- MgBeSe2 (P4/nmm, No. 129): r²SCAN+rVV10 ΔEf -0.89 eV/atom
- Mg3O2 (P4/nmm, No. 129): DFT (r2SCAN) ΔEf -2.35 eV/atom
- Al2MoO5 (P2_1/c, No. 14): DFT (r2SCAN) ΔEf -2.82 eV/atom
- RbNdTa2O6 (P1, No. 1): DFT (r2SCAN) ΔEf -2.98 eV/atom
- Pt4Ge (I4/mmm, No. 139): DFT (r2SCAN) ΔEf -0.24 eV/atom
- Nb2MnBe2Al (Cmcm): DFT (r2SCAN) ΔEf -0.25 eV/atom
- BN (P63mc): HSE06+D3 ΔEf -1.38 eV/atom [measured: BN (hexagonal (graphite-like), P63/mmc): formation enthalpy = -254 kJ/mol]
- Y2CdTi2S7 (C2/m, No. 12): DFT (PBEsol) ΔEf -1.53 eV/atom